Ru(acac)3* -> Ru(CH3C(O)CHC(CH2)O)(acac)2* + H* on Ru(10-15), CO precoverage 5.9 per nm², 1.69 nm² cell, acac: acetylacetonate by harmonic transition-state theory on rev-vdW-DF2 (remark: this method missed its lab check on clean surfaces' barriers; any barrier to entering the layer is left out; may be too fast, as any rise to the separated fragments isn't counted) -> log10 of the reaction probability per collision from the gas (300 °C, if the layer doesn't block it) 0.0